Computed values

When MgZr3 (space group P63/mmc) is calculated with PBEsol (remark: doubtful), the bulk resistivity at room temperature is 112 μΩ-cm.
When LiBaBi (space group P-6m2) is calculated with AM05, the E_f is -0.8 eV/atom.
When InAlSc₂YN₅ (space group Cm) is calculated with r2SCAN, the average electron effective mass is 0.44 m_e.
When SrMg₂Ti₂O₇ (strontium magnesium titanium oxide) (space group Imm2) is calculated with rigid-ion Morse (force field) (remark: doubtful), the average volume per atom is 11 A^3/atom.
We ran HSE06 on TiHf₃B₄ (titanium hafnium boride) (space group Pmm2) and found that its B_0 is 208 GPa.
When Lu2Ru3Pt (space group R-3m) is calculated with vdW-DF (remark: doubtful: it includes the strain energy of another functional's geometry), the E_f is -0.5 eV/atom.
When PtZn₂ intermetallic (space group P-3m1) (with the lattice vectors of PtAu₂) is calculated with PBEsol, the electronic DOS in a window of about ±0.2 eV centered on the Fermi energy is 0.471 states/eV per atom and the Fermi velocity averaged over the Fermi surface is 7.398 10⁵ m/s.
When MgZn₃Te₄ (magnesium zinc telluride) (space group P3m1) is calculated with LDA, the average volume per atom is 29 A^3/atom.